Computed values

When the reaction Co(C5H5)* + H2 → CoH(C5H5)* + H* (with that H on an atom that held the fragment) on methylated amorphous SiO2 (a model of SiOCH), with 2.8 Si-CH3 and 1.4 OH per nm², carrying the product of O-H* + CoCp2 → O-Co(C5H5)* + CpH (A = 1.45 nm² per cell) is calculated with ωB97M-V//r2SCAN+rVV10 (remark: not checked against measurements; one patch of a glass that a learned potential made; the precursor's own reaction is doubtful; the slab may have a lower form), the energy change from isolated reactants to adsorbed products, surface annealed is 0.57 eV.